{"compound": "Al7P4Sb3", "space_group": "R3", "method": "mBJ", "electron effective mass m* [m₀]": 0.36}
{"compound": "Mg2MoO5", "space_group": "Cmcm", "system": "at 10 GPa", "method": "DFT (PBEsol)", "electron effective mass m* [m₀]": 1.24}
{"compound": "MgSc2Se4", "space_group": "P-42m", "method": "HSE06 hybrid DFT", "electron effective mass m* [m₀]": 1.31}
{"compound": "SrCuSF", "space_group": "P4/nmm", "system": "uniaxially strained by -2.4% along [001]", "method": "r2SCAN meta-GGA", "electron effective mass m* [m₀]": 0.36}
{"compound": "C8H18N2O4", "space_group": "C2/m", "system": "at 1 GPa", "method": "rVV10", "electron effective mass m* [m₀]": 2.23}
{"compound": "Cd4ScAlO7", "space_group": "P6_3/mmc", "method": "DFT-LDA", "remark": "doubtful: the gap is so narrow that the bands may be inverted", "electron effective mass m* [m₀]": 0.17}
{"compound": "Pb2CaB2Se6", "space_group": "C2/m", "method": "DFT-LDA", "electron effective mass m* [m₀]": 0.30}
{"compound": "AgGaSTe", "space_group": "Ima2", "system": "at 4.5 GPa", "method": "HISS+SOC", "electron effective mass m* [m₀]": 0.28}
{"compound": "Ag2Cr2SnS6", "space_group": "C2/c", "method": "DFT (PBEsol)", "electron effective mass m* [m₀]": 0.79}
{"compound": "ordered PbS0.25Se0.25Te0.5", "space_group": "Fmmm", "method": "r2SCAN meta-GGA", "remark": "doubtful", "electron effective mass m* [m₀]": 0.16}
{"compound": "MgCN2", "space_group": "R-3m", "method": "vdW-DF-cx", "electron effective mass m* [m₀]": 0.96}
{"compound": "Ba2Au4Sn2SeS5Te2", "space_group": "P1", "system": "on the lattice of Ba2Ag4Sn2SeS5Te2", "method": "HLE16", "remark": "doubtful", "electron effective mass m* [m₀]": 1.08}